Simulation summary

Crystal	Symmetry	Functional	Result
tetragonal Mg5Ag9	P4/mmm, #123	r2SCAN	formation energy -0.15 eV/atom
monoclinic Be4ZrN4	P2/c, #13	HSE06 with spin-orbit coupling where it matters, at 300 K	HSE06 density-of-states hole mass mdh 1.74 m0
Ti6WN8	Fm-3m	r2SCAN	volume 10.0 Å³/atom
orthorhombic Y3TaO7	C2221, #20	r2SCAN	volumetric mass density 6.35 g/cc; energy relative to the most stable decomposition products -13 meV atom⁻¹; cohesive energy (E_coh) 7.35 eV/atom